Calculated properties

Calculations on monoclinic Y2GeSiO7 (space group Cm) (uniaxial strain ε = +1.5% along [001]) with DFT-PBE (remark: doubtful) yield an orientationally averaged effective hole mass (harmonic average) of 3.485 m₀. With DFT-PBEsol, we obtain for Sc2InGaSe6 (space group R3) (+1% biaxial strain in the (0001) plane) (remark: doubtful: the gap is so narrow that the bands may be inverted) an orientationally averaged effective hole mass (harmonic average) of 0.637 m₀. With PW91, we obtain for HfZrO4 (space group P-4m2) (+2.25% shear strain between [110] and [001]) (remark: doubtful) an orientationally averaged effective hole mass (harmonic average) of 1.608 m₀. Calculations on tetragonal HfZr3O8 (space group P-4m2) with DFT-r2SCAN yield an orientationally averaged effective hole mass (harmonic average) of 1.179 m₀. With DFT-r2SCAN, we obtain for tetragonal BaS2 (space group I4/mmm) an orientationally averaged effective hole mass (harmonic average) of 1.251 m₀. With DFT-PBEsol, we obtain for LiInSe2 (space group Pna21) an orientationally averaged effective hole mass (harmonic average) of 0.590 m₀. With DFT-r2SCAN, we obtain for calcite-type NiCO3 (remark: doubtful) an orientationally averaged effective hole mass (harmonic average) of 3.405 m₀. Calculations on trigonal Mg4SnSiO8 (space group P3m1) with DFT-PBEsol yield an orientationally averaged effective hole mass (harmonic average) of 3.341 m₀. With DFT-PBE, we obtain for monoclinic KSbS2 (space group C2/c) (shear strain of +1.12% between the [001] and [010] directions) an orientationally averaged effective hole mass (harmonic average) of 0.978 m₀. Calculations on tetragonal Cs2PbGeI6 (space group P4/mmm) (P = 1.5 GPa) with DFT-PBE yield an orientationally averaged effective hole mass (harmonic average) of 0.080 m₀. With PBE+D3(BJ), we obtain for In4Se3S (space group P3m1) an orientationally averaged effective hole mass (harmonic average) of 0.153 m₀, an isotropic shear modulus μ (Hill approximation) of 14.42 GPa, a VRH Young's modulus of 36.82 GPa, an elastic constant C11 of 64.39 GPa and an elastic constant C12 of 21.55 GPa. With DFT-PBE, we obtain for alpha-Si3N4 (biaxial ε∥ = +1%, (0001) plane) (remark: doubtful) an orientationally averaged effective hole mass (harmonic average) of 1.371 m₀. Calculations on orthorhombic BaSrZr2O6 (space group Imm2) (P = 16 GPa) with DFT-PBEsol (remark: doubtful) yield an orientationally averaged effective hole mass (harmonic average) of 0.810 m₀. Calculations on delafossite CuInO2 (space group R-3m) with DFT-r2SCAN (remark: doubtful) yield an orientationally averaged effective hole mass (harmonic average) of 3.304 m₀. With DFT-PBE, we obtain for Sc2InAlN4 (space group Cm) (at 2.5 GPa) an orientationally averaged effective hole mass (harmonic average) of 0.505 m₀. Calculations on tetragonal Ba2TiSnO6 (space group P4/mmm) (biaxial ε∥ = +0.5%, (001) plane) with DFT (LDA) (remark: doubtful) yield an orientationally averaged effective hole mass (harmonic average) of 1.148 m₀.